First-principles data

[EAM (force field)] Ta4Mo (R-3m), uniaxial [11-20] strain of +2.25%, laterally clamped: minimum optical phonon frequency ω_min at the Γ point (imaginary modes negative) = 110.0 cm-1
[r²SCAN] K2SiCl6 (Fm-3m): CBM effective mass = 0.54 m0
[HSE06] Cs2Ni2CoS4 (Fmmm): computed band gap Eg = 2.3 eV
[r²SCAN] YAu5 (P4/mmm): density of states N(E) averaged over approximately EF ± 0.2 eV = 0.300 states/eV per atom, direction-averaged Drude plasma frequency = 5.769 eV, intraband plasma frequency ωp (E ∥ ab) = 5.762 eV, unscreened plasma frequency along c = 5.785 eV, direction-averaged resistivity scaling figure of merit (ρ0λ) = 13.47 10⁻¹⁶ Ω m², basal-plane ρλ = 13.98 10⁻¹⁶ Ω m²
[HISS] GeSn3Te3Se (Amm2): computed band gap Eg = 0.4 eV
[r²SCAN] Ge4SSeTe2 (R3m), under biaxial strain of -1.5% in the (0001) plane: perpendicular strain ε⊥ along the (0001) normal = 2.560 %
[HSE06] CaTiN2 (I-42d): computed band gap Eg = 3.8 eV
[r²SCAN] Zn5Cu4 (I4/mmm), at p = 8 GPa: minimum optical phonon frequency ω_min at the Γ point (imaginary modes negative) = 106.2 cm-1
[DD-PBE0] Li3MoO3F3 (R3), +2% biaxial strain in the (0001) plane, other dimensions held: computed band gap Eg = 7.4 eV
[PBEsol] Ca2BiNbO6 (R-3): V/N = 14 Å3/atom
[evGW@r2SCAN] Cs2KRbAu2P2 (Pm), at p = 4 GPa: computed smallest valence-to-conduction band gap at the same k-point = 1.675 eV
[HSE06+D3(BJ)] VWSe3Te (P3m1) (remark: without LO-TO splitting): top zone-centre optical mode = 380 cm-1
[r2SCAN+D3(BJ)-ATM] MgY2F8 (C2/m), +1.5% uniaxial strain along [010]: V/N = 13 Å3/atom
[PET-OMAD-S (machine-learned potential)] AlCu3 (Pmmm): bulk modulus B0 = 134 GPa
[HSE06] In4Se3 (R-3m): formation enthalpy = -0.4 eV per atom
[r²SCAN] NaCuHgSiS4 (I-4): minimum optical phonon frequency ω_min at the Γ point (imaginary modes negative) = 43.18 cm-1
[SevenNet-l3i5 (machine-learned potential)] Lu2InSn3O6 (C2/m), -1% biaxial strain in the (010) plane: V/N = 16 Å3/atom
[CAM-B3LYP+SOC] Al3GaSb2Bi2 (Fmm2), uniaxial [010] strain of -3%, laterally clamped: computed smallest valence-to-conduction band gap at the same k-point = 2.549 eV, strain-induced change in total energy = 9.257 meV/atom, uniaxial stress (tension positive) = -3.332 GPa
[PBEsol+DMFT] NiAuTe (F-43m): computed band gap Eg = 0.0 eV
[LDA+U] CsCd2BO3Cl2 (R32): one-third of the trace of the high-frequency dielectric tensor = 2.596, directionally averaged long-wavelength refractive index = 1.611, optical birefringence (extraordinary minus ordinary) = -0.006
[DD-r2SCANH] CdBe7S5Se3 (P3m1), +1% biaxial strain in the (0001) plane: computed smallest valence-to-conduction band gap at the same k-point = 3.678 eV
[MS-B86bl] Mg4Au3Ga (P4/mmm): density of states N(E) averaged over approximately EF ± 0.2 eV = 0.287 states/eV per atom
[HSE12s] Heusler TiNi2Ga (Fm-3m): density of states N(E) averaged over approximately EF ± 0.2 eV = 0.598 states/eV per atom, avg. Fermi velocity vF = 3.740 10⁵ m/s
[Tersoff (force field)] Ge5Si3 (Cm), (010) biaxial strain, ε∥ = +2%, ε⊥ = 0 (remark: without LO-TO splitting): top zone-centre optical mode = 421 cm-1
[r²SCAN] CsRbLi2Zn2O4 (C222), +1% [001] uniaxial strain: minimum optical phonon frequency ω_min at the Γ point (imaginary modes negative) = 48.49 cm-1, one-third of the trace of the high-frequency dielectric tensor = 3.419, directionally averaged long-wavelength refractive index = 1.849
[PET-MAD-S 1.6 (machine-learned potential)] TiAuZn2 (F-43m): bulk modulus B0 = 131 GPa
[r²SCAN] Nb4Ag3 (P6/mmm): volumetric mass density = 9.308 g/cc, average nearest-neighbor distance = 2.656 angstrom, a = 5.245 angstrom, cell parameter along the c axis = 5.206 angstrom, average Ag-site bond length (4 nearest neighbors) = 2.622 angstrom
[PBEsol] LiHfIrGe (F-43m), applied [001]–[110] shear of +4.5%: minimum optical phonon frequency ω_min at the Γ point (imaginary modes negative) = 151.0 cm-1, one-third of the trace of the high-frequency dielectric tensor = 16.97, directionally averaged long-wavelength refractive index = 4.120
[PBEsol] Ga4PN2Sb (P-4m2): minimum optical phonon frequency ω_min at the Γ point (imaginary modes negative) = 48.90 cm-1
[HSE06] Ba2P (Pnnm): computed band gap Eg = 0.0 eV
[r2SCAN+rVV10] LaPt2Ag3 (P6/mmm): V/N = 20 Å3/atom
[PBEsol] Ag3AuSe2 (R-3m): minimum optical phonon frequency ω_min at the Γ point (imaginary modes negative) = -31.77 cm-1, one-third of the trace of the high-frequency dielectric tensor = 6.496, directionally averaged long-wavelength refractive index = 2.549